DFT results

clean Mo(110) surface after addition of 7.2 Br/nm², recoil ejection of MoBr2 from the surface, kick along the outward normal to the group MoBr2 as a whole with ligands that it shared with its neighbours, which has 10 Mo-Mo and 4 Br-Mo bonds to the surface and whose Mo lies 2.08 Å below the highest atom, 0.84 nm² cell at 0 K by r2SCAN meta-GGA -> mean length of the Mo-Mo bonds anchoring it to the surface, before the kick 2.89 Å, mean bromine-molybdenum bond length to the surface before the kick 2.71 Å, ⟨d(Mo-Br)⟩ within the group before the kick 2.73 Å, pre-recoil total Bader charge of the fragment -0.75 e, net atomic charge from Bader analysis of the Mo atom about to be kicked 0.24 e, avg. Bader charge (bonded Mo neighbors, pre-kick) 0.13 e